TiMo3S4Te4 [P3m1], -1% uniaxial strain along [11-20] | r2SCAN+D3(BJ) | DOS within ~0.4 eV of E$_{F}$: 0.324 states/eV per atom | strain energy E$_{s}$: 0.619 meV per atom | σ$_{uniaxial}$ (tensile > 0): -1.039 GPa